Au4Pd2Sr in I4/mmm | r²SCAN | size of the Pd NMR quadrupolar coupling C_Q 54.0 MHz | highest-frequency Pd NQR line 16.2 MHz